{"compound": "cubic boron nitride", "system": "Al interstitial", "method": "r²SCAN with HSE06 band edges", "remark": "a lower state may be missing; the guest may have taken a host atom's site; a further charge may be stable", "highest stable charge state [e]": 3, "lowest stable defect charge state [e]": -1}
{"compound": "oxidation of the Si-Si bond in the silicon cluster model SiH₂(SiH₃)-SiH₃ by Cl₂ in aqueous solution", "system": "3 additional explicit water molecules, 1 M etchant, single-step oxidation", "method": "B3LYP-D4/C-PCM", "remark": "this method missed its lab check", "G(top) − G(bottom) at 25 °C for the two points that set the ωB97M-V barrier [kJ mol⁻¹]": 91.1}
{"compound": "SiOCH, modeled as methylated amorphous SiO₂ with 2.8 Si-CH₃ and 1.4 OH per nm²", "system": "tricarbonyl(1,3-cyclohexadiene)ruthenium adsorbed on a full inhibitor layer of (dimethylamino)trimethylsilane (bound by SiMe3(NMe2) + H* → SiC3H9* + C2H7N; 0.7 per nm²), simulation cell cross-section 1.45 nm²", "method": "transition-state theory on optB88-vdW//r²SCAN+rVV10", "remark": "not checked against measurements; one patch of a glass that a learned potential made; the slab may have a lower form; with estimated vibrations", "Arrhenius parameter E_a of molecular desorption at 250 °C [eV]": 0.72, "150 °C rate constant for desorption as the intact molecule, as log10(k/s⁻¹)": 9.4, "250 °C rate constant for desorption as the intact molecule, as log10(k/s⁻¹)": 11.1, "350 °C rate constant for desorption as the intact molecule, as log10(k/s⁻¹)": 12.2}
{"compound": "dissociation of aqueous [WO(C₂O₄)(OH)₂(H₂O)] into H⁺ and [WO₂(C₂O₄)(OH)(H₂O)]⁻", "system": "ligand, in any protonation state: oxalate", "method": "ωB97M-V/SMD//B3LYP-D4 with 12 explicit outer waters plus a DLPNO-CCSD(T) correction found without them", "remark": "the same calculation in ωB97M-V/SMD missed its lab check; the method's mean absolute error on like measurements is 1.9 log units; a species often fell apart among outer waters; a structure keeps a stray imaginary mode", "pK_a at 25 °C": -4.1}
{"compound": "first intermediate in the aqueous cleavage of the Si-O bond of Si(OH)2F-OSi(OH)3 (a cluster model of SiO2) by HF with HCl", "system": "3 further explicit waters, etchant at 1 mol/L, its parts already together, associative path; at this point: adduct", "method": "B3LYP-D4/C-PCM", "silicon–oxygen separation along the bond to the leaving group [angstrom]": 1.663}
{"compound": "reaction 7 CoSi2(s) + Co(CO)4(g) → 8 CoSi(s) + 2 SiO2(s) + 4 SiC(s)", "method": "RPBE//rev-vdW-DF2", "remark": "this method missed its lab check, putting depositions too far uphill", "ΔE_elec of reaction [eV]": -11.24, "reaction free energy at 200 °C with each gas at 1 bar [eV]": -9.20, "reaction free energy at 300 °C with each gas at 1 bar [eV]": -8.80, "reaction free energy at 400 °C with each gas at 1 bar [eV]": -8.38}
{"compound": "Pca2₁ Hf₀.₅Zr₀.₅O₂ with 6.25% Ba on cation sites, compensated by vacancies on 3.12% of O sites", "system": "σ = 0, Hf₁₅Zr₁₅Ba₂O₆₂ SQS (one configuration), homogeneous P reversal through Pbcm, O anions traversing the metal planes", "method": "DFT-PBEsol", "remark": "not checked against measurements", "switching barrier E_b [meV per formula unit]": 125.4, "energy of the switched state referenced to the as-built state, dopants staying on the same sites [meV per formula unit]": 0.1, "spontaneous polarisation along c, taken as half the switched charge [μC cm⁻²]": 60.6}
{"compound": "the gas-phase dissociative electron attachment e⁻ + ZnCl2(PMe3) → ZnCl2⁻ + PMe3", "method": "PBE0-D3(BJ)//ωB97X-D3(BJ)", "remark": "not checked against measurements", "thermochemical reaction threshold ΔE(0 K) [eV]": -0.01}
{"compound": "HfCl₄ + Si(OSiH₃)₃ → HfCl₃ + SiCl(OSiH₃)₃ transition state (gas phase)", "system": "doublet path; second reactant: a molecular model of an E′ centre, which is a threefold Si with an unpaired electron; surface modeled: silica", "method": "ωB97X-D3(BJ)", "remark": "another of the model's groups binds in the highest saddle, which may lie too low", "Hf···Cl separation in the bond undergoing cleavage [angstrom]": 2.54, "Hf–Cl Mayer BO (bond being broken)": 0.60, "bond-forming Si···Cl distance [angstrom]": 2.41, "Mayer bond order of the forming Si-Cl bond": 0.54}
{"compound": "anatase cell of 8 TiO₂ units with 2 of its titanium atoms replaced by tin", "system": "one quasirandom arrangement, vanishing stress tensor, sp. gr. C2/m", "method": "DFT-PBEsol", "remark": "not checked against measurements", "lowest optical phonon frequency at q = 0 (24-atom cell, no non-analytic correction) [1/cm]": 54, "ω_max(Γ) (optical modes, 24-atom cell, no LO-TO splitting) [1/cm]": 796}
{"compound": "wurtzite Al₀.₇₅Sc₀.₂₅N containing 16.7 at.% yttrium relative to total cations", "system": "(0001) film, equibiaxial strain 0%, one SQS realization, cell contents Al₂₈Sc₁₂Y₈N₄₈", "method": "DFT-r2SCAN", "remark": "the same calculation in r2SCAN+rVV10 missed its lab check", "squared thickness-mode coupling factor k_t² [%]": 19.5}
{"compound": "GaN", "space_group": "P63mc", "system": "wurtzite structure, under a constant hydrostatic pressure of 4 GPa, in tension along [2-1-10], other stresses relaxed, stress and strain counted from the hydrostatic state", "method": "DFT-r2SCAN", "ε_trans along [0001] at ε_axial = +15% [%]": -2.9, "ε_trans along [0001] at ε_axial = +17.5% [%]": -3.5, "ε_trans along [0001] at ε_axial = +20% [%]": -4.1, "ε_trans along [0001] at ε_axial = +22.5% [%]": -4.7, "ε_trans along [0001] at ε_axial = +23.8% [%]": -5.1, "ε_trans along [0001] at ε_axial = +25% [%]": -5.4}
{"compound": "hydroxylated monoclinic ZrO2(-111), with 4.5 bridging OH per nm²", "system": "C atom (in C2F3O2; bonded to 3 F and C) of reacted CF3COOH (split into C2F3O2 (on Zr) and H (on O)), coverage 0.75 per nm²", "method": "r²SCAN on r²SCAN+rVV10 geometries", "remark": "other products may be lower; less sure, as electrons probably drifted into a level that the hole pulls down", "net Bader charge of the core-ionized carbon atom, core-hole charge included [e]": 0.91, "ΔN_Bader of the adsorbate (core-hole state minus ground state, overestimates charge transfer)": 0.15}
{"compound": "the reaction CH2C(C)O* + O* → CHC(C)O* + OH* on Rh(211)", "method": "optB88-vdW//rev-vdW-DF2", "remark": "the same calculation in rev-vdW-DF2 missed its lab check", "E_a relative to separately adsorbed reactants [eV]": 1.80}
{"compound": "Mo-decorated Σ9 (221)[1-10] symmetric tilt grain boundary in fcc Cu", "system": "substituted for Cu, areal solute concentration 2.61 atoms/nm²", "method": "r²SCAN + Landauer transport", "remark": "this method missed its lab check on pure metals' clean boundaries; what a magnetic solute adds depends strongly on the functional; the functionals differ on the solute's moment; may not be converged", "spin-up channel area-specific resistance [fΩ m²]": 1.99, "spin-down channel area-specific resistance [fΩ m²]": 1.88}
{"compound": "HfF₄(100) surface", "system": "ligand transfer F* + Hacac → acac* + HF, which hands acac to a top Hf atom (originally bonded to 6 F), 1.52 nm^2 surface supercell", "method": "ωB97M-V//r²SCAN+rVV10", "remark": "not checked against measurements", "reactant adsorption energy before reaction (negative means binding) [eV]": -2.17, "reaction energy from the separated reactants to the separated products [eV]": -1.27, "ΔE_rxn (separated reactants → adsorbed products, before desorption) [eV]": -1.76, "E_des(product) [eV]": 0.49, "reaction energy ΔE = E(separated products) − E(separated reactants), lowest-energy surface structure found [eV]": -1.35}
{"compound": "H₂O(ads) → OH(ads) + H(ads) on the Ni(111) surface", "method": "optB88-vdW//rev-vdW-DF2", "remark": "not checked against measurements", "ΔE of reaction with adsorbates at infinite separation [eV]": -0.45}
{"compound": "CH₃NH(ads) → CH₃N(ads) + H(ads) on the Ru(0001) surface", "method": "optB88-vdW//rev-vdW-DF2", "remark": "the same calculation in rev-vdW-DF2 missed its lab check", "E_TS − E_IS, with the adsorbed reactant as initial state [eV]": 0.67}
{"compound": "MgO", "space_group": "Fm-3m", "system": "Zr on Mg's site, in its lowest form at each charge", "method": "DFT-HSE06", "remark": "not checked against measurements", "principal value of the isotropic elastic dipole tensor, P, for q = +2 and E_F = E_VBM (positive = expansive) [eV]": 10.6}
{"compound": "amorphous InGaZnO4", "system": "O atom (neighbours Ga at 1.93 Å (which has 4 O), Zn at 2.01 Å (5 O), Zn at 2.06 Å (4 O), In at 2.23 Å (6 O); 3.59 Å from the defect) at an O vacancy (charge +2; the missing O was bonded to 1 In and 3 Zn; nearest metals Zn at 2.0 Å, In at 2.2 Å, Zn at 2.4 Å, Zn at 2.7 Å and Zn at 3.3 Å), 1 eV broadening, energy scale calibrated to ZnO's measured peak", "method": "LAK with a full core hole on r²SCAN geometries", "remark": "not checked against measurements; a learned potential made the glass; includes a lasting rearrangement of the glass", "peak absorption cross section at the oxygen K edge (1st peak out of 4) [Mb]": 1.31, "X-ray absorption cross-section σ at the 2nd of 4 O K-edge peaks [Mb]": 0.70, "O K-edge XANES peak cross-section (peak 3 of 4) [Mb]": 0.56, "O K-edge XAS intensity at the top of peak 4 of 4 (as a cross section) [Mb]": 0.40}
{"compound": "the gas-phase reaction MgCp(nPr) → MgCp + nPr", "method": "a collision-limit estimate on ωB97M-V//PBE0-D3(BJ)", "remark": "not checked against measurements", "log10 of an upper bound on the high-pressure rate constant in s⁻¹ at 200 °C": -10.1, "log10 of an upper bound on the high-pressure rate constant in s⁻¹ at 300 °C": -5.1, "log10 of an upper bound on the high-pressure rate constant in s⁻¹ at 400 °C": -1.6}
{"compound": "monoclinic hafnium oxide", "space_group": "P2₁/c", "system": "Ru interstitial, chemical potentials referenced to the elemental phases", "method": "DFT-HSE06", "remark": "a lower state may be missing; a hybrid suits this metal reservoir poorly; not checked against measurements", "energy of defect formation with the Fermi level at the gap centre [eV]": 3.85, "stable charge state q at midgap E_F [e]": 1, "energy of formation for net charge +4 with the electron chemical potential at the VBM [eV]": -4.45, "energy of formation for net charge +3 with the electron chemical potential at the VBM [eV]": -3.48, "energy of formation for net charge +2 with the electron chemical potential at the VBM [eV]": -1.66, "energy of formation for net charge +1 with the electron chemical potential at the VBM [eV]": 1.01}
{"compound": "gas-phase DEA reaction RhBr(CO)₃ + e⁻ → Rh(CO)₃⁻ + Br", "method": "CCSD(T)//ωB97X-D3(BJ)", "remark": "not checked against measurements", "thermochemical reaction threshold ΔE(0 K) [eV]": 0.88}
{"compound": "amorphous oxide with a metal composition of In:Ga:Zn = 2:1:2", "system": "O atom (bonded to 3 In; 2.96 Å from the defect) at an O vacancy holding two H (charge 0; as two H on metals; the missing O was bonded to 3 In and 1 Ga; nearest metals Ga at 1.9 Å, In at 2.3 Å, In at 2.6 Å, In at 2.6 Å and Ga at 3.3 Å)", "method": "HSE06 on r²SCAN geometries", "remark": "such values missed their lab check; a learned potential made the glass", "electric quadrupole coupling constant C_Q of the O-17 nucleus [MHz]": 5.49}
{"compound": "CrO₂(NH₂)₂ → CrO₂(NH₂) + NH₂ (gas phase)", "method": "ωB97M-V//ωB97X-D3(BJ)", "remark": "not checked against measurements; unsure, as CCSD(T) disagrees; the double hybrid and the other functionals disagree; a structure keeps a stray imaginary mode", "energy required to break the bond at T = 0 K [eV]": 2.49}
{"compound": "gaseous MoFCl2⁻", "system": "quintet, anion of: dichlorofluoromolybdenum", "method": "ωB97X-D3(BJ)", "Hirshfeld charge on Mo [e]": 0.30, "Hirshfeld charge on F [e]": -0.39, "Hirshfeld charge on each Cl atom [e]": -0.46, "Hirshfeld ρ_s(Mo)": 3.60, "Hirshfeld ρ_s(F)": 0.13, "Hirshfeld spin density on each chlorine atom": 0.14}
{"compound": "a single Cu adatom on Mo(110) with Ru in a quarter of its top layer", "method": "r²SCAN+rVV10", "remark": "this method missed its lab check on metal adatoms; the added element's arrangement is assumed", "E_ads (vs. isolated atom, negative = bound) [eV]": -3.811}
{"compound": "gaseous TaO", "system": "name: tantalum monoxide", "method": "ωB97M-V without VV10//ωB97X-D3(BJ)", "permanent dipole moment [D]": 3.01}
{"compound": "H₃O⁺-promoted hydrolysis of the Si–N bond of the Si3N4 model cluster Si(NH₂)₃-N(SiH₃)₂ in water", "system": "3 additional explicit water molecules, 1 M etchant, associative mechanism", "method": "ωB97M-V/C-PCM//B3LYP-D4", "remark": "this method missed its lab check; in ωB97M-V/SMD it lies below a neighboring minimum, so is no barrier from that side", "Gibbs free energy of the fourth transition state (H transfer) relative to the separated reactants at 25 °C [kJ mol⁻¹]": -20.7}
{"compound": "monoclinic (P21/c) HfO2 with Y on 6.25% of the cation sites and Nb on 6.25% of the cation sites", "system": "clamped to the polar phase's (001) plane at -2% biaxial strain, in its own lowest orientation, one quasi-random Hf28Y2Nb2O64 cell", "method": "DFT (LDA)", "remark": "not checked against measurements", "smallest pseudocubic lattice constant [angstrom]": 4.889, "intermediate-length cell edge in the pseudocubic setting [angstrom]": 5.085, "max(a_pc, b_pc, c_pc) [angstrom]": 5.301}
{"compound": "gas-phase dissociative ionization e⁻ + MoCl2(PMe3)2 → MoCl2(PMe3) + PMe3⁺ + 2 e⁻", "method": "PBE0-D3(BJ)//ωB97X-D3(BJ)", "remark": "not checked against measurements; a ground state's spin is unsure", "thermochemical reaction threshold ΔE(0 K) [eV]": 9.14}
{"compound": "tetragonal (P42/nmc) Hf₀.₅Zr₀.₅O₂:Sc with Sc at a cation-site fraction of 6.25% and compensating V_O at an O-site fraction of 1.56%", "system": "coherent with the (001) plane of the polar phase at -1% biaxial strain, in its own most stable orientation, one SQS supercell (Hf₁₅Zr₁₅Sc₂O₆₃)", "method": "HSE06 on r²SCAN+rVV10 geometries", "remark": "the same calculation in r2SCAN+rVV10 missed its lab check", "relative energy with respect to the ferroelectric Pca2_1 film [meV per formula unit]": 35.4}